CaGeBr5Cl, atomically thin sheet by HSE06@PBE => electron affinity 5.12 eV
Sb4Se3Te3, sheet, +2.25% uniaxial strain along a shortest lattice vector by HSE06@PBE => electron affinity 4.62 eV
HfSSe, atomically thin sheet by PBEsol => electron affinity 5.22 eV
InGe2SbS5, atomically thin sheet, +3.6% biaxial strain in its plane by r2SCAN (remark: doubtful) => electron affinity 5.03 eV
Sn3GeS8, sheet, +2% uniaxial strain along a shortest lattice vector by r2SCAN => electron affinity 5.56 eV
GeSnS2Se2, atomically thin sheet, +2.4% uniaxial strain along a shortest lattice vector by r2SCAN => electron affinity 5.69 eV
BiSbSeTe2, sheet, +4% biaxial strain in its plane by HSE06 (remark: doubtful) => electron affinity 4.93 eV
PbPS3, atomically thin sheet, +1% biaxial strain in its plane by PBEsol => electron affinity 4.47 eV
PbCdO2, atomically thin sheet by PBEsol (remark: doubtful) => electron affinity 2.49 eV
SnO, sheet by r²SCAN+D3(BJ) => electron affinity 2.84 eV
Zr2S3Se, atomically thin sheet, on the lattice of Sn2S3Se by r2SCAN (remark: doubtful) => electron affinity 5.27 eV
ScTeCl, atomically thin sheet, +2% uniaxial strain along a shortest lattice vector, other dimensions held by r²SCAN+rVV10 => electron affinity 4.91 eV
GaSbSeTe2, atomically thin sheet by TPSS (remark: doubtful) => electron affinity 4.41 eV
ScSb3SeTe5, atomically thin sheet by LDA (remark: doubtful) => electron affinity 4.78 eV
GaIn3Se3S, atomically thin sheet by LDA => electron affinity 4.45 eV
MoW2S4Se2, atomically thin sheet, +4% biaxial strain in its plane by PBEsol (remark: doubtful) => electron affinity 4.67 eV
Pb2SeS, sheet by r2SCAN => electron affinity 2.69 eV
WTe2, sheet by PBE => electron affinity 3.58 eV
CrGaS2I2, sheet by PBEsol+U => electron affinity 5.30 eV
BiLiCl4, atomically thin sheet by HSE06 => electron affinity 4.23 eV
tungsten disulfide, atomically thin sheet by optB88-vdW => electron affinity 4.17 eV
SnSSe, sheet, +1.5% biaxial strain in its plane by PBE+SOC (remark: doubtful) => electron affinity 5.18 eV
W2Se3S, atomically thin sheet, +4.8% biaxial strain in its plane by r2SCAN (remark: doubtful) => electron affinity 4.37 eV
zirconium disulfide, atomically thin sheet, -1% biaxial strain in its plane by LDA => electron affinity 5.63 eV